## NaCuTiS3 (Pnma), electrons
HSE06 with spin–orbit coupling results
maximum power factor divided by relaxation time at 300 K: 12 ×10¹⁰ W/(m K² s)
maximum power factor divided by relaxation time at 600 K: 20 ×10¹⁰ W/(m K² s)
maximum power factor divided by relaxation time at 900 K: 27 ×10¹⁰ W/(m K² s)

## Cl₄Cs₂I₂Pd (I4/mmm), free carriers (electrons)
HSE06 with spin–orbit coupling results
maximum power factor divided by relaxation time at 300 K: 21 ×10¹⁰ W/(m K² s)
maximum power factor divided by relaxation time at 600 K: 53 ×10¹⁰ W/(m K² s)
maximum power factor divided by relaxation time at 900 K: 78 ×10¹⁰ W/(m K² s)

## Cu₃RbS₂ (C2/m), holes
r2SCAN with spin–orbit coupling results
remark: The undoped crystal's own electrons and holes change the coefficient by 10 μV/K or more up to 10¹⁹ per cm³ at 900 K, and the second set's often at heavier doping and lower temperature too. Those values hang on the gap, and on giving electrons and holes the same relaxation time. r2SCAN usually makes a gap too narrow. HSE06 gives these bands a gap of 1.54 eV
maximum power factor divided by relaxation time at 300 K: 17 ×10¹⁰ W/(m K² s)
maximum power factor divided by relaxation time at 600 K: 28 ×10¹⁰ W/(m K² s)
maximum power factor divided by relaxation time at 900 K: 39 ×10¹⁰ W/(m K² s)

## BaC₂Ca₂F₂O₆ (Cmcm), holes
HSE06 with spin–orbit coupling results
maximum power factor divided by relaxation time at 300 K: 12 ×10¹⁰ W/(m K² s)
maximum power factor divided by relaxation time at 600 K: 20 ×10¹⁰ W/(m K² s)
maximum power factor divided by relaxation time at 900 K: 21 ×10¹⁰ W/(m K² s)